Computed values

Compound	Symmetry	Theory	Atomic volume [A^3/atom]
Sr2Eu2As2O	I4/mmm	r2SCAN+rVV10	26.1
GeTeSe	#25	r2SCAN+rVV10	28.6
Sc₃Ni₄Sn₂	#164	r²SCAN	15.7
Li₂CuCl₄	#12	r2SCAN+U	19.1